With rVV10, we obtain for TlGaTe2 (space group P3m1) a lowest optical phonon at the zone centre (negative if imaginary) of 15.68 cm⁻¹.